Simulation summary

* cyclo-[C(C(CH)(CH3))CCHC(CH3)(O)CHCH] on Ru(10-11): r2SCAN+rVV10//rev-vdW-DF2 (remark: the same calculation in rev-vdW-DF2 missed its lab check) ΔE_form with CH4, H2O and H2 gases as the energy reference 8.14 eV
* amorphous InGaZnO4 after uptake of one water molecule (molecular, or dissociative to give two OH), at a site beside a void where it rests at charge 0 as two hydroxyls, with O bonded to Ga at 1.96 Å, Zn at 2.12 Å, In at 2.40 Å, and O bonded to Ga at 1.98 Å, Zn at 1.99 Å, Fermi level at the conduction band minimum, against water vapour: r2SCAN meta-GGA (remark: a learned potential made the glass; not checked against measurements, and a related check on crystals missed; without dispersion; one site in one model) E^f (q = 0) -1.06 eV
* Mo(CH3C(CH2)(CH3)N)((CH3)3CN)(N(CH3)2)2 adsorbed on Mo(111): RPBE//rev-vdW-DF2 (remark: the same calculation in rev-vdW-DF2 missed its lab check) reaction energy to form it from solid molybdenum and gaseous CH4, NH3 and H2 12.85 eV